DFT results

Q: What does RPBE//r²SCAN+rVV10 give for the reaction Ba* + 2 F* + 2 PEt3(g) → Ba vacancy + BaF2(PEt3)2(g) at a top Ba atom (originally bonded to 7 F) on BaF2 (111) surface (surface area of 1.48 nm² per cell) (remark: not checked against measurements)?
A: The overall reaction energy per atom removed is 3.81 eV.

Q: What does r²SCAN+rVV10 give for the reaction P(SiH3)3(g) → P(SiH3)2* + SiH3* (dissociative adsorption) at two bonded surface atoms (bare Si and bare Si) on otherwise H-covered Si(110) (1.25 nm² cell) (remark: this method missed its lab check on barriers)?
A: The activation barrier (from the adsorbed state) is 0.10 eV, the transition-state energy (relative to the separated reactants) is -1.07 eV and the reverse barrier is 1.12 eV.

Q: What does hybrid DFT (HSE06) give for complex of one oxygen vacancy and 2 hydrogen atoms near the a-Al2O3/a-InGaZn4O7 interface (depth in a-InGaZn4O7 = 1.0 Å, relative to interface 1) (remark: one site in one model)?
A: The net spin moment (charge state 0) is 0.00 μB.

Q: What does DFT (r2SCAN) give for a Zn atom (bonded to 3 O and 1 H; to 4 O without the defect; 1.77 Å from the defect) at an O vacancy holding two H (charge +2; as one H on metal and a hydroxyl; the missing O was bonded to 2 Ga and 1 Zn; nearest metals Ga at 1.8 Å, Zn at 1.9 Å, Ga at 2.4 Å, In at 2.8 Å and Zn at 3.6 Å) in amorphous InGaZnO4 quenched at 270 K/ps (remark: such values missed their lab check; a learned potential made the glass; includes a lasting rearrangement of the glass)?
A: The quadrupole coupling C_Q of ⁶⁷Zn is -25.4 MHz and the field-gradient asymmetry η is 0.49.

Q: What does PBEsol ΔSCF on r²SCAN+rVV10 geometries give for a C atom (in C8H10ORu; bonded to 2 H, C and Ru) of reacted RuCpEt(CO)2 (split into C8H10ORu (on Ru) and CO (on Ru)) on pristine ruthenium (0001) substrate (surface concentration Γ = 0.99 nm⁻²) (remark: its lab check passed, but had no case like this; other products may be lower)?
A: The core-level C 1s binding energy (from the Fermi level, calibrated to one measured line) is 283.46 eV.

Q: What does DFT (r2SCAN) give for Co in an interstitial position (Co(i)) in zinc-blende boron monoarsenide (remark: a lower state may be missing)?
A: The unpaired electrons (charge +1) is 2, the unpaired electrons (charge 0) is 1, the unpaired electrons (charge -1) is 0.0, the local moment on the Co atom (charge +1, in its PAW sphere) is 1.59 μB and the local moment on the Co atom (charge 0, in its PAW sphere) is 0.92 μB.

Q: What does HSE06+rVV10 on r²SCAN+rVV10 geometries give for single W atom on suspended single-layer 1H-MoS2 with one V_S in the top face (as adsorbed, incident from above, supercell with 80 atoms in the sheet)?
A: The highest filled level relative to the vacuum (on the atom's side) is -5.52 eV and the lowest empty level relative to the vacuum (on the atom's side) is -4.19 eV.

Q: What does B3LYP-D4/C-PCM with no outer waters give for aqueous-phase [MnF2(OH)(H2O)]− (distorted tetrahedral, sextet)?
A: The bond length from Mn to F is 1.988 Å, the bond length from Mn to hydroxide is 1.998 Å and the bond length from Mn to water is 2.244 Å.